Calculated properties

crystal	symmetry	system	theory	result
VRe2TaO8	Cmmm, No. 65	-	LDA	mean density of states in a window of roughly ±0.4 eV centred on E_F 0.444 states/eV per atom; spin polarization near the Fermi level 10.16 %; maximum site-projected spin moment 0.837 Bohr magnetons
rammelsbergite (NiAs2)	Pnnm, No. 58	(100) slab, 9.3-Å-thick slab	PBEsol	E_vac − E_F 4.78 eV